monoclinic Sn5S4Te [No. 12]; PBEsol; lowest optical phonon at the zone centre (negative if imaginary): -26.88 cm⁻¹